wurtzite GaN doped with 8.33% Sc on the cation sites, (0001) epitaxial film, 0% biaxial strain, alloy modeled by one Ga₄₄Sc₄N₄₈ SQS; r2SCAN+rVV10; effective coordination number of Ga: 4.0; mean bond length at Ga sites: 1.948 Å; effective coordination number of Sc: 4.0; mean bond length at Sc sites: 2.063 Å; effective coordination number of N: 4.0; mean bond length at N sites: 1.955 Å
amorphous In-Ga oxide (In:Ga = 1:1), In atom (bonded to 5 O at 2.07 to 2.23 Å) (the lower in coupling of 2 such), defect-free, quenched sample 3; LAK on r2SCAN geometries (remark: such values missed their lab check, which had only other elements; a learned potential made the glass); ¹¹⁵In NMR quadrupolar coupling parameter C_Q: -250 MHz
H₂/Ir(111) (methylcyclopentadienyl precoverage 2.5 nm⁻²), in-plane cell area 1.61 nm²; r2SCAN+rVV10//rev-vdW-DF2 (remark: the same calculation in rev-vdW-DF2 missed its lab check on clean surfaces); ΔE_ads (negative for stable adsorption): -0.06 eV
gaseous BBr2(SH), name: dibromo(sulfanyl)borane; ωB97M-V//ωB97X-D3(BJ) (remark: not checked against measurements); ionisation energy (vertical): 10.39 eV; IP_ad: 10.06 eV; EA_ad: 0.44 eV; first VDE of the corresponding monoanion: 1.76 eV
amorphous SiO₂ with a methylated surface, used as a model of SiOCH, having 2.8 Si-CH₃ and 1.4 OH per square nanometer, tetrakis(dimethylamido)titanium adsorbed, 1.45 nm² supercell, gas pressure 10 Pa; transition-state theory on r2SCAN+rVV10 (remark: not checked against measurements; one patch of a glass that a learned potential made; the slab may have a lower form); log10 of the equilibrium site occupancy (fraction of sites) by the intact molecule at 250 °C, neglecting reactions: -6.8
Ca-Zr co-doped wurtzite AlN with 8.33% Ca and 8.33% Zr on the cation sites, (0001) epitaxial film, +2% biaxial strain, alloy modeled by one Al₄₀Ca₄Zr₄N₄₈ SQS; r2SCAN+rVV10 (remark: this method missed its lab check); high-frequency dielectric constant perpendicular to the c axis: 4.72; ε_∞,∥: 4.93
dissociation of adsorbed CH₃NHCH₂ into adsorbed CH₃NHCH and H on Ni(111); harmonic transition-state theory on optB88-vdW//rev-vdW-DF2 (remark: the same calculation in rev-vdW-DF2 missed its lab check on barriers); log10 of the forward rate coefficient in s⁻¹ at 200 °C: 7.6; log10 of the forward rate coefficient in s⁻¹ at 300 °C: 8.5; log10 of the forward rate coefficient in s⁻¹ at 400 °C: 9.2; log10 of the reverse reaction rate per site in s⁻¹ at unit coverages and 300 °C: 7.8
monoclinic zirconia, rhenium at the zirconium position (Re_Zr), ground-state structure at each charge state q; HSE06 (remark: the supercell may bias an open shell's anisotropy; not checked against measurements); P_min (q = +2, E_F at VBM), lowest principal value of the elastic dipole tensor P_ij (P > 0 for expansion): -12.9 eV; P_2 (principal elastic dipole components ordered P_1 ≤ P_2 ≤ P_3, positive = expansive), q = +2, E_F = E_VBM: -6.1 eV; largest principal value of the elastic dipole tensor in charge state +2 with the Fermi level at the VBM (positive for lattice expansion): -1.3 eV